First-principles data

Task: estimate the DFT (LDA) result for ordered ZrS₁.₅Te₀.₅ (#156) (in the Sn₂S₃Te lattice).
Answer: calculated band gap 0.0 eV

Q: What does DFT-r2SCAN give for LuTaN₂O (#46) (in the LaTaN₂O lattice)?
A: The calculated band gap is 2.1 eV.

Q: What does DD-r2SCANH give for CdAg2I4 (I-42m)?
A: The calculated band gap is 3.6 eV.

Q: What does DFT (LDA) give for MgO (Fm-3m) (-0.8% uniaxial strain along [110])?
A: The calculated band gap is 4.7 eV.
In the lab, unstrained MgO (magnesia, Fm-3m) shows a band gap of 7.8 eV.

Q: What does M06 give for Al₂CO (#166) (biaxially strained by +3% in the (11-20) plane, cell otherwise fixed)?
A: The calculated band gap is 2.3 eV.

Task: estimate the rev-vdW-DF2 result for Hf₃Zr₂S₆Se₄ (#156) (at a pressure of 2 GPa) (remark: doubtful: the gap is so narrow that the bands may be crossed or inverted).
Answer: calculated band gap 0.0 eV

Q: What does r2SCAN+D3(BJ) give for Pt6CuSb (Fm-3m)?
A: The calculated band gap is 0.0 eV.

Q: What does AM05 give for La₂Pd₂O₅ (#84) (sheared by +3% between the [001] and [110] axes)?
A: The calculated band gap is 1.1 eV.

Q: What does DD-r2SCANH+SOC give for Rb₃TeF (#221) (+1% biaxial strain parallel to (001))?
A: The calculated band gap is 3.9 eV.

Task: estimate the DFT (LDA) result for Sc₅Al₂N₇ (#166) (+1.5% biaxial strain parallel to (0001)).
Answer: calculated band gap 0.1 eV

Task: estimate the sX-LDA result for InB₂P₂Sb (#156).
Answer: calculated band gap 0.0 eV

Task: estimate the DFT-r2SCAN result for CsAcSeTe (#160).
Answer: calculated band gap 2.3 eV

Task: estimate the evGW0@r2SCAN result for ScSbNi₂O₆ (#146) (-0.5% biaxial strain parallel to (11-20)) (remark: not the ground state; doubtful: the step to a band edge, which was taken from another method's bands, may not hold here).
Answer: calculated band gap 4.3 eV

Q: What does DFT-HSE06 give for orthorhombic CsPbBr3 (Pnma) (-0.8% uniaxial strain along [010])?
A: The calculated band gap is 3.8 eV.

Q: What does DFT-r2SCAN give for CsKLi2ZrTe4 (P2) (on the lattice of CsKLi2ZrSe4)?
A: The calculated band gap is 1.6 eV.

Task: estimate the DFT-HSE06 result for HgMg4S5 (I-4m2).
Answer: calculated band gap 2.9 eV